Simulation summary

Compound, Symmetry, System, Method, Remark, γ_surf [J m-2]
TiWNi2Si2, P21/m, "(100) facet, thickness t = 12.1 Å", SevenNet-0 (machine-learned potential), -, 2.27
Y5PdIn4, P4/mmm, "(101) surface, 13.8 Å film", GGA-PBEsol, -, 1.31
TiBiSe2, P-6m2, "(11-20) facet, thickness t = 3.5 Å", r²SCAN, -, 0.60
WCo, R-3m, "(10-10) facet, thickness t = 4.6 Å", r²SCAN, -, 2.75
CsSnSb, C2/m, "(010) facet, thickness t = 8.9 Å", HSE06, doubtful: it includes the strain energy of another functional's geometry, 0.26
HfTiCu, P4/nmm, "(110) facet, thickness t = 8.6 Å", HISS, doubtful: it includes the strain energy of another functional's geometry, 2.17
RhCu2, P-3m1, "(0001) facet, thickness t = 6.3 Å", BLYP, doubtful: it includes the strain energy of another functional's geometry, 1.01
ScPdP, Pnma, "(001) facet, thickness t = 7.4 Å", HSE06, doubtful: it includes the strain energy of another functional's geometry, 1.90
LaAg3In2, P63/mmc, "(10-10) facet, thickness t = 12.4 Å", vdW-DF3-opt1, doubtful: it includes the strain energy of another functional's geometry, 1.01
BaScCuTe3, P21/m, "(010) facet, thickness t = 8.5 Å", HSE06, -, 0.42
Hf3IrAu2Al3, P-62m, "(10-10) facet, thickness t = 5.8 Å", HISS, doubtful: it includes the strain energy of another functional's geometry, 2.20
KHO, P21/c, "(010) facet, thickness t = 7.9 Å", r²SCAN, -, 0.41
V8Cr, I4/mmm, "(101) facet, thickness t = 11.1 Å", HSE06, doubtful: it includes the strain energy of another functional's geometry, 2.77
HfVAu4, P4/mmm, "(110) facet, thickness t = 9.8 Å", GGA-PBEsol, -, 1.30
Al5P2As2Sb, Cm, "(010) surface, 4.0 Å film", HSE06, -, 0.63
NiAuSn4, P21/c, "(001) surface, 13.2 Å film", GAM, doubtful: it includes the strain energy of another functional's geometry, -0.10
CuInS2, Pnma, "(110) surface, 9.2 Å film", r²SCAN, -, 0.41
RuRh2Pt6, C2/m, "(010) surface, 3.9 Å film", optPBE-vdW, doubtful: it includes the strain energy of another functional's geometry, 2.17
KBaBi, P63/mmc, "(11-20) facet, thickness t = 12.1 Å", GGA-PBEsol, -, 0.42
Sr2AgBi, Fm-3m, "(110) surface, 5.6 Å film", PBEsol+D3(BJ), -, 0.97
ZrV3C4, R-3m, "(11-20) facet, thickness t = 7.5 Å", PET-MAD-S 1.6 (machine-learned potential), -, 3.20
GeSi3C3Sn, Amm2, "(010) facet, thickness t = 10.3 Å", r2SCAN+SOC, -, 1.56
Ba3Al2Sn2, Immm, "(100) surface, 4.6 Å film", r²SCAN, -, 0.67
CaAg4P2, P42/mnm, "(001) surface, 4.1 Å film", HSE06, doubtful: it includes the strain energy of another functional's geometry, 0.67